NaLaMgTeO6 (space group P21/m), O vacancy, site 2e at 0.81 0.25 0.99 by r2SCAN with HSE06 band edges (remark: further charges may be stable; By its imaginary polar vibration the perfect crystal would distort at 0 K, and these numbers are for the undistorted form) -> zero-phonon line for hole capture in charge state 0 2.65 eV, relaxation energy for hole capture in charge state 0 1.37 eV, average phonon energy ⟨ħω⟩ for hole trapping at a defect of charge 0 53 meV, lower bound on the Huang–Rhys factor S for hole capture in charge state 0 25.6, classical barrier for nonradiative hole capture in charge state 0 0.30 eV, emission maximum assuming radiative hole capture by a center of charge 0 1.29 eV
Sr$_2$Pt(OH)$_8$ (space group P2$_1$/c), Li dopant on a Sr site by r2SCAN with HSE06 band edges (remark: further charges may be stable) -> ZPL position for electron capture by a center of charge 0 3.07 eV, reorganization energy for electron capture by the q = 0 defect 1.10 eV, mean phonon energy of the q → q − 1 electron-capture transition with q = 0 98 meV, Huang–Rhys factor (lower bound) for electron capture in the 0 charge state 11.2, classical barrier for nonradiative electron capture in the 0 charge state 0.88 eV, emission maximum assuming radiative electron capture by a center of charge 0 1.97 eV